Computed values

| formula | case | theory | remark | result |
|---|---|---|---|---|
| bare copper(111) | Hf(NO3)4 adsorbed on a full inhibitor layer of acetic acid (bound by AcOH → C2H3O2* + ½ H2; 6.7 per nm²), less one molecule per cell,, 1.48 nm² periodic slab model | transition-state theory on rev-vdW-DF2//r2SCAN+rVV10 | not checked against measurements; with estimated vibrations | Arrhenius activation energy of molecular desorption (250 °C) 0.51 eV; log10 of the rate constant of molecular desorption in s⁻¹ (150 °C) 11.5; log10 of the rate constant of molecular desorption in s⁻¹ (250 °C) 12.7 |
| bare Ru(0001) | HfCl4 adsorbed on a full inhibitor layer of pyridine (bound by pyridine → pyridine*; 2.5 per nm²), less one molecule per cell,, 1.57 nm² cell | transition-state theory on optB88-vdW//r2SCAN+rVV10 | not checked against measurements; with estimated vibrations | Arrhenius activation energy of molecular desorption (250 °C) 2.63 eV; log10 of the rate constant of molecular desorption in s⁻¹ (150 °C) -13.8; log10 of the rate constant of molecular desorption in s⁻¹ (250 °C) -7.8; log10 of the rate constant of molecular desorption in s⁻¹ (350 °C) -3.7 |
| β-Si₃N₄(0001) surface with OH and NH densities of 6.0 and 6.0 nm⁻², respectively | acetic acid adsorbed, 1.50 nm² periodic slab model | transition-state theory on r2SCAN+rVV10 | not checked against measurements; the slab has a lower form | Arrhenius activation energy of molecular desorption (250 °C) 0.73 eV; log10 of the prefactor of molecular desorption in s⁻¹ (250 °C) 16.7; log10 of the rate constant of molecular desorption in s⁻¹ (150 °C) 8.0; log10 of the rate constant of molecular desorption in s⁻¹ (250 °C) 9.7; log10 of the rate constant of molecular desorption in s⁻¹ (350 °C) 10.8; log10 of the rate constant of molecular desorption in s⁻¹ (450 °C) 11.6 |
| amorphous SiO2 with 4.1 OH per nm² | bis(ethylcyclopentadienyl)ruthenium adsorbed on a full inhibitor layer of benzotriazole (bound by benzotriazole + OH* → C6H4N3* + H2O; 2.1 per nm²), less one molecule per cell,, 1.45 nm² cell | transition-state theory on r2SCAN+rVV10 | not checked against measurements; a better pose may have been missed; one patch of a glass that a learned potential made; the reference layer relaxed to a lower form; the slab has a lower form; with estimated vibrations | Arrhenius activation energy of molecular desorption (250 °C) 0.77 eV; log10 of the prefactor of molecular desorption in s⁻¹ (250 °C) 18.2; log10 of the rate constant of molecular desorption in s⁻¹ (150 °C) 9.1; log10 of the rate constant of molecular desorption in s⁻¹ (250 °C) 10.9; log10 of the rate constant of molecular desorption in s⁻¹ (350 °C) 12.0 |